Simulation summary

Task: estimate the HSE06 hybrid DFT result for a vanadium dopant on a silicon site in 4H-SiC (on the 2a site with 4 C neighbours at a mean 1.88 Å) (remark: less sure for a partly filled d or f shell; the host's gap may be too narrow; this method missed its lab check).
Answer: (0/+) charge transition level above the VBM 1.07 eV, (0/+) charge transition level below the CBM 2.07 eV, (-/0) charge transition level above the VBM 1.95 eV and (-/0) charge transition level below the CBM 1.19 eV

Task: estimate the G0W0@r²SCAN + r²SCAN relaxation energies result for a barium dopant on a gallium site (BaGa) in CuAu-ordered GaAlAs2 [P-4m2] (an ordered alloy) (remark: not converged with the cell's size; not checked against measurements).
Answer: (-/0) charge transition level above the VBM 0.79 eV

Q: What does DD-r²SCAN give for an osmium dopant on a silicon site (OsSi) in β-Si3N4 (net spin 0 μB at charge 0 and 1 μB at charge -1)?
A: The (-/0) charge transition level above the VBM is 3.93 eV and the (-/0) charge transition level below the CBM is 3.02 eV.

Task: estimate the r2SCAN meta-GGA result for a bromine dopant on an oxygen site (BrO) in α-quartz SiO2 (net spin 1 μB at charge 0 and 0 μB at charge -1) (remark: this method missed its lab check).
Answer: (-/0) charge transition level above the VBM 4.91 eV and (-/0) charge transition level below the CBM 1.70 eV

Task: estimate the r²SCAN with HSE06 band edges result for an aluminum dopant on a hafnium site (AlHf) in t-HfO2 (remark: the host's gap may be too narrow; the carriers probably lie mostly on the host's atoms; this method missed its lab check).
Answer: (-/+) charge transition level above the VBM 1.36 eV and (-/+) charge transition level below the CBM 5.00 eV

Task: estimate the HSE06 hybrid DFT result for a zinc dopant on an aluminum site (ZnAl) in Al7BN8 [Cm] (an ordered alloy, on the 4b site with 4 N neighbours at a mean 1.90 Å) (remark: the host's gap may be too narrow; not checked against measurements).
Answer: (-/2+) charge transition level above the VBM 1.18 eV and (-/2+) charge transition level below the CBM 3.88 eV

Q: What does HSE06 on r²SCAN geometries give for an extra Zn atom in phosphosilicate glass with one P to eight Si (mean over cells' lowest sites) (remark: not checked against measurements; the glass is a bond-switching model)?
A: The (+/2+) charge transition level above the VBM is 3.32 eV and the (0/+) charge transition level above the VBM is 3.34 eV.

Task: estimate the DD-RSH-CAM + a hydrogenic model with r²SCAN's band mass result for Sn on B's site in zinc-blende BP [F-43m] (remark: this method missed its lab check).
Answer: (0/+) charge transition level above the VBM 1.90 eV and (0/+) charge transition level below the CBM 0.06 eV